Cs₂SrPb₂Se₄ (C2/m, #12) by PBEsol => lowest zone-center optical phonon frequency (negative if imaginary) 27.32 cm⁻¹
MgZn₂S₂Te (Imm2, #44), ε_[100] = -0.8%, uniaxial by DD-r²SCANH => calculated Eg (direct) 2.678 eV
α′-Ag3In (Pm-3m) by r2SCAN => ΔEf 0.0 eV/atom
BaMgAg₂V₂O₈ (P3̄, #147), ε_[11̄00] = +1.5%, uniaxial by HSE06 => lowest zone-center optical phonon frequency (negative if imaginary) 39.62 cm⁻¹
As₂Se₃ (Pnma, #62), lattice fixed to that of As₂S₃ by PBEsol+D3(BJ) => calculated energy band gap 0.4 eV [observed: unstrained As2Se3 (amorphous): optical gap 1.76 eV (Tauc plot)]
RuAuZn2 (Fm-3m) by WC => DOS within ~0.2 eV of EF 0.388 states/eV per atom, mean Fermi speed 5.401 10⁵ m/s
Y₄AsP₂Te (Cmmm, #65) by PBEsol => ΔEf -1.6 eV/atom
Ba2CaZn3O3S3 (R3) by r2SCAN => lowest zone-center optical phonon frequency (negative if imaginary) 58.82 cm⁻¹, ⟨ε∞⟩ 4.617, orientationally averaged refractive index in the long-wavelength limit 2.149, Δn (ne − no) -0.210
Ir2PtCu2Al3 (Cmm2) by PET-MAD-S 1.6 (machine-learned potential) => ΔEf -0.6 eV/atom
NbPdZn₂ (P4/mmm, #123) by PBEsol (remark: doubtful: it relaxed to a cell whose proportions differ from the given one's by over 8%) => atomic volume 15 Å^3/atom
MgHf2In (Fm-3m) by r²SCAN-L => atomic volume 21 Å^3/atom
CaAg₄Sb₂ (R3̄m, #166) by PBEsol => C33 81.54 GPa, C44 13.71 GPa, polycrystalline Poisson's ratio ν (Hill average) 0.382, longitudinal sound speed in the polycrystalline material 3.312 km s⁻¹, shear sound speed (polycrystalline) 1.447 km s⁻¹, elastic Debye temperature θD 175.4 K
TaMoAs₂ (Imm2, #44) by AM05 => DOS within ~0.2 eV of EF 0.371 states/eV per atom, mean Fermi speed 4.560 10⁵ m/s
LaHg₃Al (I4mm, #107), +1% biaxial strain parallel to (001), zero out-of-plane strain by r²SCAN+SOC => DOS within ~0.2 eV of EF 0.410 states/eV per atom, energy relative to the unstrained structure 2.318 meV/atom, average in-plane stress (tensile positive) 1.522 GPa
Ta2Mn (P21/m) by HSE06 => atomic volume 16 Å^3/atom
WVC₂ (Pmm2, #25) by r²SCAN-L => ΔEf -0.2 eV/atom
TiZn₂Sb (I4̄m2, #119), lattice fixed to that of ZrZn₂Sb by r2SCAN => mean nearest-neighbor separation 2.833 angstrom, average nearest-neighbor distance at the 12-coordinate Ti site 2.985 angstrom
HfTiBS (P6₃mc, #186) by HSEsol+SOC => atomic volume 14 Å^3/atom
Mg₄SSe₂Te (Pmm2, #25) by LDA => G_Hill 14.83 GPa, Young's modulus E in the Hill approximation 40.48 GPa, polycrystalline Poisson's ratio ν (Hill average) 0.364, longitudinal sound speed in the polycrystalline material 4.590 km s⁻¹, shear sound speed (polycrystalline) 2.119 km s⁻¹
ScAgSn (P63mc) by r²SCAN+SOC => ΔEf -0.5 eV/atom
SrCu2O2 (I41/amd), +2% uniaxial strain along [001] by PBEsol (remark: without LO-TO splitting) => highest optical phonon frequency at Γ 595 cm⁻¹
MgYCuP₂ (P3m1, #156) by PET-MAD-S 1.6 (machine-learned potential) (remark: without LO-TO splitting) => highest optical phonon frequency at Γ 365 cm⁻¹
YAgTe₂ (P3̄m1, #164) by DD-r²SCANH => calculated energy band gap 1.3 eV
MoS3 (P63) by r2SCAN => lowest zone-center optical phonon frequency (negative if imaginary) 55.84 cm⁻¹